low-density amorphous structure of InGaZnO4 at 5.24 grams per cubic centimetre, O atom (bonded to 2 In and 1 Zn; 2.79 Å from the defect) at an O vacancy holding one H (charge -1; as H on metal; the missing O was bonded to 1 In, 2 Ga and 1 Zn; nearest metals Zn at 1.6 Å, In at 2.0 Å, Ga at 2.3 Å, In at 3.2 Å and Ga at 3.4 Å); r2SCAN meta-GGA (remark: not checked against measurements; a learned potential made the glass; it may ionize in a larger cell; metals trap two of the electrons, and in HSE06 such forms are almost never as stable as charge +1; without the cell's charged background, about 0.2 eV higher per unit of positive charge; with the core hole its sign may differ); initial-state O 1s core-level shift (CLS) from the mean O binding energy in the defect-free film: -0.45 eV; initial-state O 1s core-level binding energy shift relative to the same atom in the defect-free structure: -0.18 eV
amorphous InGaZnO_x (In/Ga/Zn molar ratio 1/1/2), O atom (bonded to 1 Ga and 2 Zn; 3.41 Å from the defect) at an O vacancy holding one H (charge -1; as H on metal; the missing O was bonded to 2 In and 2 Zn; nearest metals Zn at 1.6 Å, In at 1.9 Å, Zn at 2.3 Å, In at 2.8 Å and Zn at 3.5 Å); r2SCAN meta-GGA (remark: not checked against measurements; a learned potential made the glass; metals trap two of the electrons, and in HSE06 such forms are almost never as stable as charge +1; without the cell's charged background, about 0.2 eV higher per unit of positive charge; with the core hole its sign may differ); initial-state O 1s core-level shift (CLS) from the mean O binding energy in the defect-free film: -0.27 eV; initial-state O 1s core-level binding energy shift relative to the same atom in the defect-free structure: -0.10 eV
amorphous InGaZnO_x (In/Ga/Zn molar ratio 1/2/1), O atom (bonded to 1 Ga and 2 Zn; 3.32 Å from the defect) at interstitial H (charge -1; as H on metal; nearest metals Ga at 1.7 Å, In at 2.1 Å, In at 2.4 Å, Zn at 2.8 Å and In at 3.0 Å); r2SCAN meta-GGA (remark: not checked against measurements; a learned potential made the glass; usually not the lowest form at this charge; includes a lasting rearrangement of the glass; without the cell's charged background, about 0.2 eV higher per unit of positive charge; with the core hole its sign may differ); initial-state O 1s core-level shift (CLS) from the mean O binding energy in the defect-free film: -0.58 eV; initial-state O 1s core-level binding energy shift relative to the same atom in the defect-free structure: -0.21 eV
amorphous In-Ga-Zn oxide (In:Ga:Zn = 2:1:1), O atom (bonded to 1 In, 1 Ga and 1 Zn; 2.74 Å from the defect) at an O vacancy holding one H (charge +1; as H on metal; the missing O was bonded to 2 In and 1 Ga; nearest metals In at 2.1 Å, In at 2.1 Å, Ga at 2.8 Å, Zn at 3.7 Å and Ga at 3.9 Å); r2SCAN meta-GGA (remark: not checked against measurements; a learned potential made the glass; includes a lasting rearrangement of the glass; without the cell's charged background, about 0.2 eV higher per unit of positive charge; with the core hole its sign may differ); initial-state O 1s core-level shift (CLS) from the mean O binding energy in the defect-free film: 0.23 eV; initial-state O 1s core-level binding energy shift relative to the same atom in the defect-free structure: 0.36 eV
amorphous In-Ga-Zn oxide (In:Ga:Zn = 2:1:2), O atom (bonded to 3 In; 3.23 Å from the defect) at an O vacancy holding one H (charge -1; as H on metal; the missing O was bonded to 2 In, 1 Ga and 1 Zn; nearest metals Zn at 1.9 Å, In at 2.0 Å, In at 2.5 Å, Ga at 2.6 Å and Zn at 3.2 Å); r2SCAN meta-GGA (remark: not checked against measurements; a learned potential made the glass; metals trap two of the electrons, and in HSE06 such forms are almost never as stable as charge +1; without the cell's charged background, about 0.2 eV higher per unit of positive charge; with the core hole its sign may differ); initial-state O 1s core-level shift (CLS) from the mean O binding energy in the defect-free film: -0.19 eV; initial-state O 1s core-level binding energy shift relative to the same atom in the defect-free structure: 0.19 eV
amorphous InGaZnO_x (In/Ga/Zn molar ratio 1/3/6), O atom (bonded to 1 In, 1 Ga and 2 Zn; to 1 In, 1 Ga and 1 Zn without the defect; 2.70 Å from the defect) at an O vacancy holding two H (charge 0; as two H on metals; the missing O was bonded to 1 In, 1 Ga and 2 Zn; nearest metals Ga at 1.8 Å, Zn at 1.8 Å, Zn at 2.5 Å, In at 2.9 Å and Zn at 3.5 Å); r2SCAN meta-GGA (remark: not checked against measurements; a learned potential made the glass; includes a lasting rearrangement of the glass; with the core hole its sign may differ); initial-state O 1s core-level shift (CLS) from the mean O binding energy in the defect-free film: 0.12 eV; initial-state O 1s core-level binding energy shift relative to the same atom in the defect-free structure: 0.13 eV
a-In-Zn-O (cation ratio In:Zn = 1:1), O atom (bonded to 2 In and 2 Zn; 2.80 Å from the defect) at an O vacancy (charge 0; the missing O was bonded to 1 In and 3 Zn; nearest metals Zn at 1.4 Å, Zn at 1.8 Å, Zn at 1.9 Å, In at 2.3 Å and Zn at 3.0 Å); r2SCAN meta-GGA (remark: not checked against measurements; a learned potential made the glass; with the core hole its sign may differ); initial-state O 1s core-level shift (CLS) from the mean O binding energy in the defect-free film: 0.10 eV; initial-state O 1s core-level binding energy shift relative to the same atom in the defect-free structure: 0.20 eV
amorphous In-Zn oxide (In:Zn = 1:3), O atom (bonded to 2 In and 2 Zn; to 3 In and 1 Zn without the defect; 2.76 Å from the defect) at an O vacancy (charge 0; the missing O was bonded to 2 In and 2 Zn; nearest metals In at 1.4 Å, Zn at 2.1 Å, In at 2.7 Å, Zn at 3.2 Å and Zn at 3.3 Å); r2SCAN meta-GGA (remark: not checked against measurements; a learned potential made the glass; includes a lasting rearrangement of the glass; with the core hole its sign may differ); initial-state O 1s core-level shift (CLS) from the mean O binding energy in the defect-free film: 0.18 eV; initial-state O 1s core-level binding energy shift relative to the same atom in the defect-free structure: 0.22 eV